DFT results

* OH-covered a-SiO₂ with 4.1 OH sites per nm², reaction O-H* + O-SiMe(OMe)2* → (O)2SiMe(OMe)* + MeOH (later ligand exchange; following O-H* + SiMe(OMe)3 → O-SiMe(OMe)2* + MeOH; the grafted Si is bonded to one O of the surface), lateral cell size 1.45 nm²: rev-vdW-DF2//r²SCAN+rVV10 (remark: r2SCAN+rVV10 missed its lab check on barriers; one patch of a glass that a learned potential made) activation energy E_a 1.12 eV, backward activation energy from the adsorbed product complex 0.79 eV